First-principles data

Calculations on the (100) facet of Co2 Eu1 P2 (I4/mmm, no. 139) (d_slab = 7.6 Å) with r2SCAN yield a work function Φ of 4.1 eV.

With PET-OMat-S (machine-learned potential), we obtain for Sb incorporated on the Sn sublattice (next to 2 Bi, 6 Sc and 4 Sn) in Bi1 Sc2 Sn3 (I4₁/amd, no. 141) (substituted fraction x = 1/12) a substitutional energy of -0.1 eV.

With HSE06, we obtain for Al2 C3 Nb2 Ti3 (R3m, no. 160) an electronic DOS in a window of about ±0.4 eV centered on the Fermi energy of 0.264 states/eV per atom.

Calculations on Ag incorporated on the In sublattice in Bi1 In2 Ti5 (I4/mmm, no. 139) (substituted fraction x = 1/8) with r2SCAN yield an electronic DOS in a window of about ±0.4 eV centered on the Fermi energy of 0.943 states/eV per atom.

With r2SCAN, we obtain for Al4 As3 Sc1 Se3 (Pmm2, no. 25) (remark: doubtful) a hole effective mass (harmonic mean over directions) of 0.994 m₀.

Calculations on neutral Si on the Co site in ThCr2Si2-type SrCo₂Si₂ (I4/mmm, no. 139) (pure-element reservoirs, 25-atom supercell) with r2SCAN yield an E_f of 1.4 eV.

With r2SCAN, we obtain for Ir1 Ni1 Y2 (Fm3̄m, no. 225) an electronic DOS in a window of about ±0.4 eV centered on the Fermi energy of 0.527 states/eV per atom.

Calculations on Si substituting for N (site 1 of 4) in InAl3N4 (P21) (1 in 16) with r2SCAN+D3(BJ) yield a total magnetization of the cell of 1 μ_B and a largest local spin magnetic moment μ_spin of 0.280 μ_B.